Q: What does r2SCAN give for the neutral Ti vacancy in Pd10Ni8Ti4ScLu [P4/mmm]?
A: The change of the net moment by a vacancy is 3.58 μB.

Task: estimate the r²SCAN+rVV10 result for La3SiTe2 [C2/c].
Answer: volume 32.8 Å³/atom

Q: What does r2SCAN give for Y2Bi12PtRuO24 [P1] (remark: the magnetic order is undecided)?
A: The largest atomic moment is 1.41 μB, the magnetisation is 0.00 T and the lead of parallel spins over the best other order is -1 meV per magnetic atom.

Q: What does r2SCAN give for V2Sr2AsO3 [P4/nmm]?
A: The net moment is 0.00 μB/atom.

Task: estimate the r2SCAN result for Co4NiTe10 [Pnnm].
Answer: net moment 0.40 μB/atom

Q: What does r2SCAN give for Ba2LiNaB12Se2 [C2/m]?
A: The elongation of the equilibrium shape is 1.04, the flatness of the equilibrium shape is 3.86, the share of the equilibrium shape on its main form of face is 63 %, the mean surface energy of the equilibrium shape is 0.74 J/m², the formation energy of a 5 nm particle is -0.541 eV per atom and the sphericity of the equilibrium shape is 0.69.

Task: estimate the r2SCAN result for Al12Ti [Im-3].
Answer: density 2.81 g/cm³, energy above competing phases 80 meV/atom, cohesive energy 3.73 eV/atom and states at Fermi level 0.66 per eV per atom

Task: estimate the r2SCAN result for PdO2 [P63mc].
Answer: density 6.47 g/cm³, energy above competing phases 16 meV/atom and cohesive energy 3.69 eV/atom
In experiments on PdO2 (rutile, P42/mnm), the density is 7.44 g/cm³ (powder, pycnometric).

Q: What does r2SCAN give for BeZrHfGe3Se [P4/nmm]?
A: The shear modulus is 79 GPa and the Young's modulus is 193 GPa.

Task: estimate the r2SCAN result for Rh3Co3Ta2 [Im-3m].
Answer: shear modulus 80 GPa and Young's modulus 216 GPa

Q: What does PBEsol give for the Be2BPN4(123) surface [I-4] (remark: may be polar)?
A: The surface energy is 3.19 J/m2.

Q: What does r²SCAN+rVV10 give for Sm4(HO2)(SeO4)4(OH)3·4H2O [P1]?
A: The volume is 11.1 Å³/atom.

Task: estimate the r²SCAN+rVV10 result for TaLi3Se4 [I-43m].
Answer: energy of formation -1.19 eV/atom

Task: estimate the r2SCAN result for SrCu2GeS4 [P3121].
Answer: density 4.17 g/cm³, energy above competing phases -9 meV/atom and cohesive energy 4.10 eV/atom
In the lab, SrCu2GeS4 (trigonal) shows a density of 4 g/cm³ (directly measured, not X-ray).

Task: estimate the r2SCAN result for Ti31TmC32 [C2/m].
Answer: energy above competing phases 25 meV/atom

Q: What does r2SCAN give for Ti2HfCN2 [P3m1]?
A: The net moment is 0.00 μB/atom.